First-principles data

ZrAgF6 in P-1
functional: HSE06 hybrid DFT
calculated Eg: 2.95 eV

Cr3AsN in I4/mcm
functional: DFT (PBE)
calculated Eg: 0.00 eV